DFT results

Crystal	Symmetry	Case	Theory	Remark	Result
Al₂Ti₂GeO₉	C2/m, no. 12	N_O (site 1 of 7), on 1 of 18 sublattice sites	TM	-	net spin magnetic moment per cell 1 Bohr magnetons; largest atomic spin magnetic moment 0.513 Bohr magnetons
Na₅LaW₄O₁₆	I4₁/a, no. 88	Cd_Na (6-fold site), on 1 of 10 sublattice sites	r2SCAN	-	net spin magnetic moment per cell 1 Bohr magnetons; largest atomic spin magnetic moment 0.205 Bohr magnetons
RbBaBr3	Pmmn	Sr substituting for Rb, 1 in 6	LDA	doubtful	net spin magnetic moment per cell 0.167 Bohr magnetons; largest atomic spin magnetic moment 0.045 Bohr magnetons
D0c Pt₃Al	-	Mn_Al, on 1 of 8 sublattice sites	r2SCAN	-	net spin magnetic moment per cell 4.704 Bohr magnetons; largest atomic spin magnetic moment 4.197 Bohr magnetons
Ag3TeSe3Br	R3m	As substituting for Se, 1 in 12	vdW-DF-C09	-	net spin magnetic moment per cell 0.998 Bohr magnetons; largest atomic spin magnetic moment 0.450 Bohr magnetons
Mg₇ZnO₈	P4/mmm, no. 123	V_Mg⁰ (site 4 of 4), 32-atom supercell	r2SCAN	-	net spin magnetic moment per cell 2 Bohr magnetons; largest atomic spin magnetic moment 0.203 Bohr magnetons
Ti₂WCo	P4/mmm, no. 123	V_Co⁰, 32-atom supercell	PBEsol	doubtful	net spin magnetic moment per cell 0.000 Bohr magnetons
Cs₂NbSBr₅	I4mm, no. 107	V_Br⁰ (site 1 of 2), 36-atom supercell	SCAN0	-	net spin magnetic moment per cell 1 Bohr magnetons; largest atomic spin magnetic moment 0.823 Bohr magnetons
zircon-type ZrSiO₄	-	C_O, on 1 of 24 sublattice sites	r2SCAN	-	net spin magnetic moment per cell 2 Bohr magnetons; largest atomic spin magnetic moment 0.917 Bohr magnetons
ferroelectric LiNbO₃	-	Ga_Li, on 1 of 8 sublattice sites	r2SCAN	doubtful: the moment doesn't fit the electron count, so bands are partly filled on this k-mesh	net spin magnetic moment per cell 0.783 Bohr magnetons; largest atomic spin magnetic moment 0.106 Bohr magnetons
FrAuCl₃	I4/mmm, no. 139	Ni_Au (4-fold site), on 1 of 8 sublattice sites	r²SCAN+rVV10	-	net spin magnetic moment per cell 1 Bohr magnetons; largest atomic spin magnetic moment 1.086 Bohr magnetons
Ba3V2O8	R-3m	Zr substituting for V, 1 in 4	r2SCAN	-	net spin magnetic moment per cell 1 Bohr magnetons; largest atomic spin magnetic moment 0.413 Bohr magnetons
AgInGeS4	I-4	Pb substituting for In, 1 in 5	r²SCAN+rVV10	-	net spin magnetic moment per cell 1 Bohr magnetons; largest atomic spin magnetic moment 0.140 Bohr magnetons
Ca₂BiAsO₆	Cmc2₁, no. 36	Zr_Bi, on 1 of 4 sublattice sites	PBEsol	-	net spin magnetic moment per cell 1 Bohr magnetons; largest atomic spin magnetic moment 0.244 Bohr magnetons
CrPt₆Au	P4/mmm, no. 123	Ga_Pt (next to 4 Au and 8 Pt), on 1 of 24 sublattice sites	PBEsol	doubtful	net spin magnetic moment per cell 7.856 Bohr magnetons
BSiPN₄	R3, no. 146	V_N⁰ (3-fold site), 56-atom supercell	WC	-	net spin magnetic moment per cell 1 Bohr magnetons; largest atomic spin magnetic moment 0.186 Bohr magnetons
Sc₃InN₄	Cmmm, no. 65	C_N (site 3 of 4), on 1 of 16 sublattice sites	r2SCAN	doubtful: the moment doesn't fit the electron count, so bands are partly filled on this k-mesh	net spin magnetic moment per cell 0.630 Bohr magnetons; largest atomic spin magnetic moment 0.277 Bohr magnetons
AgNi₂GaF₈	Cmmm, no. 65	Ag_Ni⁰, 24-atom supercell	rMS-RPBEl	-	net spin magnetic moment per cell 4.999 Bohr magnetons; largest atomic spin magnetic moment 1.756 Bohr magnetons
BaFe₂B₂O₇	R32, no. 155	S_O (2-fold site), on 1 of 28 sublattice sites	mBEEF	not the ground state	net spin magnetic moment per cell 40 Bohr magnetons; largest atomic spin magnetic moment 4.112 Bohr magnetons
Ba₂GeAs₂	P2₁/c, no. 14	Si_As (site 2 of 2), on 1 of 16 sublattice sites	r²SCAN+D3(BJ)-ATM	-	net spin magnetic moment per cell 1 Bohr magnetons; largest atomic spin magnetic moment 0.151 Bohr magnetons
1T-HfS2	P-3m1	Cu substituting for Hf, 1 in 9	r2SCAN	doubtful: the moment doesn't fit the electron count, so bands are partly filled on this k-mesh	net spin magnetic moment per cell 2.111 Bohr magnetons; largest atomic spin magnetic moment 0.509 Bohr magnetons
chalcopyrite CuGaS₂	I4̄2d, no. 122	Ge_S, on 1 of 16 sublattice sites	DD-RSH-CAM	doubtful	net spin magnetic moment per cell 0.500 Bohr magnetons; largest atomic spin magnetic moment 0.115 Bohr magnetons
ScAl₂B₃N₆	Cm, no. 8	Sn_Al (site 2 of 2), on 1 of 6 sublattice sites	LDA	-	net spin magnetic moment per cell 1 Bohr magnetons; largest atomic spin magnetic moment 0.432 Bohr magnetons
Na2In2SiS6	Cc	Sb substituting for S (site 1 of 6), 1 in 24	PBEsol	-	net spin magnetic moment per cell 1 Bohr magnetons; largest atomic spin magnetic moment 0.398 Bohr magnetons
MnCr₂O₈	-	Mn_Cr⁰ in a sheet, 33-atom supercell	HSE12	-	net spin magnetic moment per cell 10 Bohr magnetons; largest atomic spin magnetic moment 2.767 Bohr magnetons
KYIn₂I₆	R3, no. 146	V_In⁰ (site 2 of 2), 30-atom supercell	r²SCAN+D3(BJ)	-	net spin magnetic moment per cell 1 Bohr magnetons; largest atomic spin magnetic moment 0.350 Bohr magnetons
SnPtO4	P2/m	neutral Sn vacancy, 24-atom cell	PBEsol	doubtful: the moment doesn't fit the electron count, so bands are partly filled on this k-mesh	net spin magnetic moment per cell 2.778 Bohr magnetons; largest atomic spin magnetic moment 0.270 Bohr magnetons
Ga2Se3	I41md	neutral Se-on-Ga antisite, 40-atom cell	LDA	-	net spin magnetic moment per cell 1 Bohr magnetons; largest atomic spin magnetic moment 0.269 Bohr magnetons
Mg6NiO8	Fm-3m	neutral Li interstitial, 60-atom cell	TASK	-	net spin magnetic moment per cell 0.994 Bohr magnetons; largest atomic spin magnetic moment 0.832 Bohr magnetons
LiCrP₂O₇	P2₁, no. 4	N_O (site 1 of 7), on 1 of 28 sublattice sites	PBEsol	-	net spin magnetic moment per cell 11 Bohr magnetons; largest atomic spin magnetic moment 2.492 Bohr magnetons
Ba2AuO2Cl	R-3m	Se substituting for Cl, 1 in 7	r2SCAN	-	net spin magnetic moment per cell 1 Bohr magnetons; largest atomic spin magnetic moment 0.105 Bohr magnetons
Ca₂YCu₂	P4/mbm, no. 127	Mn_Cu, on 1 of 12 sublattice sites	HSE12s	doubtful	net spin magnetic moment per cell 4.603 Bohr magnetons